Calculated properties

LDA run on GaN in the flat-layer P6_3/mmc-type hexagonal structure (planarity imposed), 4.17% of cation sites occupied by B, clamped to the wurtzite phase's (0001) plane at -2% biaxial strain, one quasi-random Ga46B2N48 cell (remark: not checked against measurements) finished: relative energy (wurtzite film = 0) = 635.2 meV per formula unit
PBEsol run on (Zn, Si) co-doped layered hexagonal AlN with 8.33% Zn and 8.33% Si on the cation sites, layers held flat, clamped to the wurtzite phase's (0001) plane at +3% biaxial strain, one quasi-random Al40Zn4Si4N48 cell (remark: not checked against measurements) finished: relative energy (wurtzite film = 0) = 215.8 meV per formula unit
r2SCAN run on ZnO in the flat-layer P6_3/mmc-type hexagonal structure (planarity imposed), 33.3% of cation sites occupied by Mg, clamped to the wurtzite phase's (0001) plane at -3% biaxial strain, one quasi-random Zn32Mg16O48 cell (remark: not checked against measurements) finished: relative energy (wurtzite film = 0) = 349.6 meV per formula unit
HSE06 on r2SCAN+rVV10 geometries run on flat-layered hexagonal phase of AlN, with out-of-plane buckling not allowed, clamped to the wurtzite phase's (0001) plane at +3% biaxial strain (remark: not checked against measurements) finished: relative energy (wurtzite film = 0) = 211.9 meV per formula unit
r2SCAN+rVV10 run on layered hexagonal (held flat) Al0.67Sc0.33N with Y on 8.33% of the cation sites, clamped to the wurtzite phase's (0001) plane at 0% biaxial strain, one quasi-random Al28Sc16Y4N48 cell (remark: not checked against measurements) finished: relative energy (wurtzite film = 0) = 223.0 meV per formula unit
r2SCAN+rVV10 run on GaN in the flat-layer P6_3/mmc-type hexagonal structure (planarity imposed), 16.7% of cation sites occupied by Gd, clamped to the wurtzite phase's (0001) plane at -1% biaxial strain, one quasi-random Ga40Gd8N48 cell (remark: not checked against measurements) finished: relative energy (wurtzite film = 0) = 501.6 meV per formula unit
r2SCAN run on Al0.75Sc0.25N in the flat-layer P6_3/mmc-type hexagonal structure (planarity imposed), 8.33% of cation sites occupied by B, clamped to the wurtzite phase's (0001) plane at +2% biaxial strain, one quasi-random Al32Sc12B4N48 cell (remark: not checked against measurements) finished: relative energy (wurtzite film = 0) = 153.0 meV per formula unit
r2SCAN+rVV10 run on layered hexagonal (held flat) GaN with Sc on 50% of the cation sites, clamped to the wurtzite phase's (0001) plane at -3% biaxial strain, one quasi-random Ga24Sc24N48 cell (remark: not checked against measurements) finished: relative energy (wurtzite film = 0) = 365.5 meV per formula unit
r2SCAN run on ZnO in the flat-layer P6_3/mmc-type hexagonal structure (planarity imposed), 50% of cation sites occupied by Mg, clamped to the wurtzite phase's (0001) plane at -1% biaxial strain, one quasi-random Zn24Mg24O48 cell (remark: not checked against measurements) finished: relative energy (wurtzite film = 0) = 237.9 meV per formula unit
r2SCAN run on layered hexagonal (held flat) AlN with In on 33.3% of the cation sites, clamped to the wurtzite phase's (0001) plane at -2% biaxial strain, one quasi-random Al32In16N48 cell (remark: not checked against measurements) finished: relative energy (wurtzite film = 0) = 640.7 meV per formula unit
HSE06 on r2SCAN+rVV10 geometries run on Al0.67Sc0.33N in the flat-layer P6_3/mmc-type hexagonal structure (planarity imposed), 16.7% of cation sites occupied by B, clamped to the wurtzite phase's (0001) plane at -2% biaxial strain, one quasi-random Al24Sc16B8N48 cell (remark: not checked against measurements) finished: relative energy (wurtzite film = 0) = 236.3 meV per formula unit
HSE06 on r2SCAN+rVV10 geometries run on Al0.75Sc0.25N in the flat-layer P6_3/mmc-type hexagonal structure (planarity imposed), 16.7% of cation sites occupied by Ga, clamped to the wurtzite phase's (0001) plane at -2% biaxial strain, one quasi-random Al28Sc12Ga8N48 cell (remark: not checked against measurements) finished: relative energy (wurtzite film = 0) = 482.2 meV per formula unit
HSE06 on r2SCAN+rVV10 geometries run on layered hexagonal (held flat) ZnO, clamped to the wurtzite phase's (0001) plane at -3% biaxial strain (remark: not checked against measurements) finished: relative energy (wurtzite film = 0) = 489.0 meV per formula unit
PBEsol run on GaN in the flat-layer P6_3/mmc-type hexagonal structure (planarity imposed), 33.3% of cation sites occupied by Sc, clamped to the wurtzite phase's (0001) plane at -2% biaxial strain, one quasi-random Ga32Sc16N48 cell (remark: not checked against measurements) finished: relative energy (wurtzite film = 0) = 425.1 meV per formula unit
r2SCAN+rVV10 run on AlN in the flat-layer P6_3/mmc-type hexagonal structure (planarity imposed), 16.7% of cation sites occupied by In, clamped to the wurtzite phase's (0001) plane at 0% biaxial strain, one quasi-random Al40In8N48 cell (remark: not checked against measurements) finished: relative energy (wurtzite film = 0) = 508.9 meV per formula unit
HSE06 on r2SCAN+rVV10 geometries run on layered hexagonal (held flat) GaN with La on 16.7% of the cation sites, clamped to the wurtzite phase's (0001) plane at -1% biaxial strain, one quasi-random Ga40La8N48 cell (remark: not checked against measurements) finished: relative energy (wurtzite film = 0) = 458.5 meV per formula unit
LDA run on GaN in the flat-layer P6_3/mmc-type hexagonal structure (planarity imposed), 16.7% of cation sites occupied by Y, clamped to the wurtzite phase's (0001) plane at +1% biaxial strain, one quasi-random Ga40Y8N48 cell (remark: not checked against measurements) finished: relative energy (wurtzite film = 0) = 395.6 meV per formula unit
PBEsol run on GaN in the flat-layer P6_3/mmc-type hexagonal structure (planarity imposed), 25% of cation sites occupied by Sc, clamped to the wurtzite phase's (0001) plane at +1% biaxial strain, one quasi-random Ga36Sc12N48 cell (remark: not checked against measurements) finished: relative energy (wurtzite film = 0) = 310.5 meV per formula unit
r2SCAN+rVV10 run on layered hexagonal (held flat) GaN with La on 33.3% of the cation sites, clamped to the wurtzite phase's (0001) plane at +3% biaxial strain, one quasi-random Ga32La16N48 cell (remark: not checked against measurements) finished: relative energy (wurtzite film = 0) = 271.6 meV per formula unit
HSE06 on r2SCAN+rVV10 geometries run on AlN in the flat-layer P6_3/mmc-type hexagonal structure (planarity imposed), 8.33% of cation sites occupied by Sc, clamped to the wurtzite phase's (0001) plane at -2% biaxial strain, one quasi-random Al44Sc4N48 cell (remark: not checked against measurements) finished: relative energy (wurtzite film = 0) = 542.9 meV per formula unit
r2SCAN+rVV10 run on layered hexagonal (held flat) Al0.67Sc0.33N with B on 8.33% of the cation sites, clamped to the wurtzite phase's (0001) plane at -2% biaxial strain, one quasi-random Al28Sc16B4N48 cell (remark: not checked against measurements) finished: relative energy (wurtzite film = 0) = 268.2 meV per formula unit
r2SCAN run on GaN in the flat-layer P6_3/mmc-type hexagonal structure (planarity imposed), 8.33% of cation sites occupied by Gd, clamped to the wurtzite phase's (0001) plane at +2% biaxial strain, one quasi-random Ga44Gd4N48 cell (remark: not checked against measurements) finished: relative energy (wurtzite film = 0) = 423.1 meV per formula unit
PBEsol run on GaN in the flat-layer P6_3/mmc-type hexagonal structure (planarity imposed), 16.7% of cation sites occupied by Sc, clamped to the wurtzite phase's (0001) plane at -3% biaxial strain, one quasi-random Ga40Sc8N48 cell (remark: not checked against measurements) finished: relative energy (wurtzite film = 0) = 569.2 meV per formula unit
r2SCAN run on layered hexagonal (held flat) GaN with La on 8.33% of the cation sites, clamped to the wurtzite phase's (0001) plane at -3% biaxial strain, one quasi-random Ga44La4N48 cell (remark: not checked against measurements) finished: relative energy (wurtzite film = 0) = 529.4 meV per formula unit